Compound	Space group	Method	Remark	net magnetic moment μ [μB per atom]
VCrPt6	P-6m2	GGA-PBEsol	doubtful: two programs disagree under PBEsol	0.40